Formula  Symmetry  Method  Result
BiIn3Au2  R3m  PET-OMAD-S (machine-learned potential)  shear modulus (Hill average) 11.43 GPa; Young's modulus (Hill average) 32.41 GPa; elastic constant C11 79.75 GPa; elastic constant C12 57.89 GPa; elastic constant C13 58.30 GPa; elastic constant C33 79.83 GPa
Ni2RuIrSi4  Pm  PET-OMat-S (machine-learned potential)  shear modulus (Hill average) 75.75 GPa; Young's modulus (Hill average) 198.4 GPa
GaIn5P6  P31m  PET-OMat-S (machine-learned potential)  shear modulus (Hill average) 33.93 GPa; Young's modulus (Hill average) 85.66 GPa; elastic constant C11 108.1 GPa; elastic constant C12 42.38 GPa; elastic constant C13 27.82 GPa; elastic constant C33 128.2 GPa
Hf7CN6  R-3m  PET-OMat-S (machine-learned potential)  shear modulus (Hill average) 144.1 GPa; Young's modulus (Hill average) 362.7 GPa; elastic constant C11 435.4 GPa; elastic constant C12 147.0 GPa; elastic constant C13 171.3 GPa; elastic constant C33 406.0 GPa